[r2SCAN] MnEr6Te2 (space group P-62m): compression modulus = 59 GPa
[r2SCAN] potassium trisulfide (K2S3) (space group Cmc2_1): compression modulus = 19 GPa
[r2SCAN] Pd7Ca3As4 (space group C2/m): compression modulus = 102 GPa
[r2SCAN+U] Cu5O10As2 (space group P-1): compression modulus = 92 GPa
[r2SCAN+rVV10] Y2SiTe (space group R-3m): compression modulus = 66 GPa
[r2SCAN] strontium nitride chloride (Sr2NCl) (space group R-3m): compression modulus = 53 GPa
[r2SCAN+U] Co2CaO4 (space group I4_1/a): compression modulus = 129 GPa
[r2SCAN] BaTeS3 (space group Pnma): compression modulus = 28 GPa
[r2SCAN] YRh4Ge6 (space group I-42m): compression modulus = 147 GPa
[r2SCAN] Pt5Th3 (space group P-62m): compression modulus = 151 GPa
[r2SCAN+rVV10] In3CuP2Te2 (space group P-4m2): compression modulus = 61 GPa
[r2SCAN] MoZrN2 (space group P6_3/mmc): compression modulus = 289 GPa